DFT results

[hybrid DFT (HSE06)] Co4Pd5PtNi2 (space group P1, no. 1), P1 chemical order, 35% hetero-pairs: theoretical bandgap energy = 0.00 eV
[PET-OMat-S (machine-learned potential)] CoNi (space group Pm-3m, no. 221): atomic volume = 10.9 Å^3/atom